DFT results

According to r2SCAN, cleavage along the (311) plane of ruthenium (space group No. 225) (cut across the 1.14 Å interlayer gap) (remark: r2SCAN probably overstates the clean faces' magnetism) has a traction (at a rigid opening of 1.4 Å) of 25.7 GPa, a traction (at a rigid opening of 1.9 Å) of 16.0 GPa, a traction (at a rigid opening of 2.6 Å) of 7.11 GPa and a traction (at a rigid opening of 3.6 Å) of 2.02 GPa.
According to HSE06 on r2SCAN geometries (VASP), a substitutional oxygen atom occupying the germanium site at the (0001) stacking fault of type I3 (T2) in germanium (space group No. 194) (q = 0, with respect to the same defect in the bulk) (remark: not checked against measurements) has a site energy (1.2 Å from the fault's middle, in hexagonal stacking) of 0.075 eV, a site energy (2.1 Å from the fault's middle, in cubic stacking) of 0.049 eV and a site energy (4.5 Å from the fault's middle, in cubic stacking) of 0.048 eV.
According to r2SCAN, S on C's site next to a vacancy of C in 4H-SiC (space group P63mc) (on the hexagonal site of C and the quasi-cubic site of C, net spin 1 μB at charge +3 and 0 μB at charge +2) (remark: the pair isn't bound at some charges; such values missed their lab check) has a relaxation energy (charge +3, from the geometry of charge +2) of 0.52 eV, a Huang Rhys factor (charge +3, from the geometry of charge +2) of 11, an effective phonon energy (charge +3, along the +3/+2 configuration coordinate) of 42 meV, a relaxation energy (charge +2, from the geometry of charge +3) of 0.55 eV, a Huang Rhys factor (charge +2, from the geometry of charge +3) of 11 and an effective phonon energy (charge +2, along the +3/+2 configuration coordinate) of 46 meV.
At the rev-vdW-DF2 level, the band of the Si-O stretch of OH bonded to Si (mixed with the bend of OH bonded to Si; motion of the slab's own bonds; the higher in wavenumber of 2 such; 2 modes per cell) at the reacting site after the step Hf-O-H* + SiMe3(NMe2) → Hf-O-SiMe3* + HNMe2 (earlier: HfCl4 binds at O-H and loses Cl as HCl, then H2O replaces the grafted group's Cl with OH, releasing HCl (three times)) on α-cristobalite SiO2(101) with 4.9 single silanols per nm² (1.6 nm² cell) (remark: another conformer than in r2SCAN+rVV10; the product may have lower forms) shows a mean length of the stretching bonds of 1.635 Å.
According to r2SCAN molecular dynamics, the recoil ejection of Hf from the surface of hydroxylated monoclinic HfO2(-111), with 2.3 terminal OH, 2.3 bridging OH and 2.3 H2O per nm² (momentum imparted along the outward normal to Hf lying 2.31 Å below the uppermost atom and held to the surface by 6 Hf-O bonds, 1.31 nm² surface cell at 0 K) (remark: not checked against measurements; may be off, as the trajectory didn't conserve energy well; it passes close to another atom; a weaker kick sends it skimming sideways, and might free it in the end) has a threshold recoil energy (at which the Hf leaves as HfO(OH)2) of 20.3 eV.
At the r2SCAN level, an O atom (bonded to 1 Ga and 3 Zn; 2.78 Å from the defect) at an O vacancy (charge +2; the missing O was bonded to 2 Ga and 2 Zn; nearest metals Ga at 1.9 Å, Zn at 2.2 Å, Zn at 2.3 Å, Ga at 3.3 Å and Zn at 3.6 Å) in amorphous Ga-Zn oxide (Ga:Zn = 1:1) (remark: not checked against measurements; a learned potential made the glass; includes a lasting rearrangement of the glass; without the cell's charged background, about 0.2 eV higher per unit of positive charge; with the core hole its sign may differ) shows an initial-state O 1s binding-energy shift (relative to its element's mean in the defect-free film) of 0.02 eV and an initial-state O 1s binding-energy shift (relative to the same atom without the defect) of -0.10 eV.
According to r2SCAN with HSE06 band edges, a Zr-on-Al substitution (Zr(Al)) in ordered Ga0.875Al0.125As (space group No. 216) (ordered structure, atoms exchanged with the bulk elements) (remark: not checked against measurements) has a formation energy with Fermi level in mid gap of 0.84 eV and a most stable charge with Fermi level in mid gap of 1 e.
According to LAK with a full core hole on r2SCAN geometries, an O atom (neighbours Ga at 1.81 Å (which has 4 O), Ga at 1.85 Å (4 O), Ga at 1.97 Å (5 O)) in amorphous ternary oxide containing indium and gallium in a mole ratio of 1 to 5 (defect-free quenched configuration #1, spectral broadening 1 eV, measured ZnO peak used as the energy calibration standard) (remark: not checked against measurements; a learned potential made the glass) has a peak cross-section of the O K-edge absorption (1st of 2 peaks) of 1.26 Mb and a peak cross-section of the O K-edge absorption (2nd of 2 peaks) of 0.39 Mb.